tribarium tungstate (Ba3WO6) [C2/m], (010)-oriented surface, 6.1 Å film by HSE12 → calculated bandgap energy 3.9 eV
F8 Sn2 Zr1 [C2/m], substitutional bismuth impurity at the tin site, 1 in 6 by PBEsol → total magnetization of the cell 1 μ_B
NaPbIrH6 [F-43m] by LDA → ε∞ (isotropic average) 5.742, mean long-wavelength refractive index 2.396, birefringence Δn (ne − no) 0.000
(110)-oriented Co4 Ni1 Ru1 surface [Amm2], 5.3 Å film by HSE06 → N(E) within ~0.2 eV of EF 0.228 states/eV per atom, spin polarization near the Fermi level -16.67 %, maximum site-projected spin moment 2.280 μ_B